First-principles data

C5H11KO8S in P2_1, no. 4
functional: r²SCAN+rVV10 and r²SCAN
elastic tensor component C46: 1.1 GPa

CoPtF6 in P-31c, no. 163, T = 300 K
functional: r²SCAN+U
κ_L along a: 5.5 W/m-K
κ_L,b: 5.5 W/m-K
lattice part of the thermal conductivity along c: 7.7 W/m-K

BaSr2Sb2 in P-3m1, no. 164
functional: hybrid DFT (HSE06)
optical dielectric constant: 6.87
refractive index: 2.62
birefringence magnitude: 0.070
below-gap reflectance: 0.200
clamped-ion polarisability: 33.2 Å³ per formula unit

La3Ni in Pnma, no. 62
functional: DFT (r2SCAN)
root mean square displacement (RMSD) of La along the crystallographic a axis at 298 K: 0.139 Å
rms displacement of La along the b axis at 298 K: 0.148 Å
rms displacement of La along c at 298 K: 0.147 Å
root mean square displacement (RMSD) of Ni along the crystallographic a axis at 298 K: 0.127 Å
rms displacement of Ni along the b axis at 298 K: 0.189 Å
rms displacement of Ni along c at 298 K: 0.173 Å

ordered CrSe0.5S1.5 in P3m1, no. 156, T = 600 K
functional: r²SCAN+rVV10
median group velocity of heat-carrying phonons along the direction of lowest thermal conductivity: 1.7 km/s
κ-weighted median phonon lifetime for transport along the least conductive direction: 30 ps

KCu2NbS4 in Ama2, no. 40
functional: DFT (r2SCAN)
root mean square displacement (RMSD) of K along the crystallographic a axis at 298 K: 0.264 Å
rms displacement of K along the b axis at 298 K: 0.204 Å
rms displacement of K along c at 298 K: 0.228 Å
root mean square displacement (RMSD) of Cu along the crystallographic a axis at 298 K: 0.143 Å
rms displacement of Cu along the b axis at 298 K: 0.166 Å
rms displacement of Cu along c at 298 K: 0.121 Å

LaFe2SnO6 in P1, no. 1, T = 600 K
functional: r²SCAN+U
lattice thermal conductivity (k_L): 2.4 W/m-K
lattice thermal conductivity without isotope scattering: 2.4 W/m-K
phonon thermal conductivity for a grain size of 100 nm: 1.9 W/m-K
lattice thermal diffusivity: 0.75 mm²/s
heat capacity at constant volume (C_v): 3.15 MJ/(m³ K)
heat-capacity-weighted anharmonic linewidth-to-frequency ratio in percent: 5.7

rubidium tetrafluoroborate (RbBF4) in Pnma, no. 62
functional: DFT (r2SCAN)
Frohlich constant for electrons: 6.58
average energy of the polar longitudinal-optic modes: 27 meV

Ge(PO4)F in Pnma, no. 62, T = 600 K
functional: DFT (r2SCAN)
lattice thermal conductivity (k_L): 4.3 W/m-K
lattice thermal conductivity without isotope scattering: 4.3 W/m-K
phonon thermal conductivity for a grain size of 100 nm: 3.6 W/m-K
lattice thermal diffusivity: 1.3 mm²/s
heat capacity at constant volume (C_v): 3.27 MJ/(m³ K)
heat-capacity-weighted anharmonic linewidth-to-frequency ratio in percent: 3.7

pyrochlore lanthanum zirconate
functional: DFT (r2SCAN)
rms atomic displacement of lanthanum per Cartesian direction at 0 K: 0.035 Å
rms atomic displacement of zirconium per Cartesian direction at 0 K: 0.033 Å
rms atomic displacement of oxygen per Cartesian direction at 0 K: 0.058 Å

W3Te4Se2 in P3m1, no. 156
functional: r²SCAN+rVV10
remark: without LO-TO splitting
ω_max(Γ): 293 cm⁻¹

Sc3PbB in Pm-3m, no. 221, free holes
functional: r²SCAN+SOC
remark: The undoped crystal's own electrons and holes change the coefficient by 10 μV/K or more up to 10²¹ per cm³ at 300 K, up to 10²¹ at 600 K and up to 10²¹ at 900 K, and the second set's often at heavier doping and lower temperature too. Those values hang on the overlap, and on giving electrons and holes the same relaxation time. r2SCAN can close a real gap. HSE06 gives these bands no gap
Seebeck coefficient at 900 K and a carrier concentration of 1e+18 cm⁻³: 36 uV/K
Seebeck coefficient at 900 K and a carrier concentration of 1e+19 cm⁻³: 37 uV/K
Seebeck coefficient at 900 K and a carrier concentration of 1e+20 cm⁻³: 41 uV/K
Seebeck coefficient at 900 K and a carrier concentration of 1e+21 cm⁻³: 63 uV/K